Computed values

delta′-dititanium nitride, (001)-plane biaxial strain: -0.75% by PET-MAD-S 1.6 (machine-learned potential) → energy relative to the unstrained cell 1.812 meV/atom, mean in-plane stress, positive in tension -3.127 GPa
Ga3As2Sb (space group P3m1), +6.75% shear strain between [11-20] and [1-100] by GGA-PBEsol → energy relative to the unstrained cell 12.91 meV/atom, shear stress 2.484 GPa